DFT results

At the r²SCAN+D3(BJ) level, tetragonal Li2TlNO4 (I-42m) shows a volume of 11.4 Å³/atom.
According to r²SCAN+D3(BJ), trigonal NbMoS3Se (P3m1) (+0.75% strain applied along the [11-20] axis) has a volume of 19.3 Å³/atom.